Computed values

[r2SCAN+rVV10] TaOF₂ (P4/mmm): atomic volume = 16 Å3/atom
[r2SCAN] VSc₂B₅ (Cmcm): atomic volume = 10 Å3/atom